amorphous 2:3:1 indium-gallium-zinc oxide, Ga atom (bonded to 4 O; 2.77 Å from the defect) at interstitial H (charge -1; as H on metal; nearest metals Ga at 1.7 Å, In at 1.9 Å, Ga at 2.8 Å, Ga at 3.0 Å and Ga at 3.0 Å) by r²SCAN (remark: not checked against measurements; a learned potential made the glass; usually not the lowest form at this charge; without the cell's charged background, about 0.2 eV higher per unit of positive charge; with the core hole its sign may differ) → initial-state Ga 1s core-level binding energy shift relative to the Ga average in the defect-free film 0.32 eV, initial-state Ga 1s core-level binding energy shift relative to the same atom in the defect-free structure 0.25 eV
amorphous 1:4:1 indium-gallium-zinc oxide, Ga atom (bonded to 4 O; 2.37 Å from the defect) at interstitial H (charge -1; as a hydroxyl; nearest metals Ga at 2.4 Å, Ga at 2.5 Å, Ga at 2.6 Å, Ga at 3.0 Å and In at 3.1 Å) by r²SCAN (remark: not checked against measurements; a learned potential made the glass; metals trap two of the electrons, and in HSE06 such forms are almost never as stable as charge +1; without the cell's charged background, about 0.2 eV higher per unit of positive charge; with the core hole its sign may differ) → initial-state Ga 1s core-level binding energy shift relative to the Ga average in the defect-free film 0.04 eV, initial-state Ga 1s core-level binding energy shift relative to the same atom in the defect-free structure -0.04 eV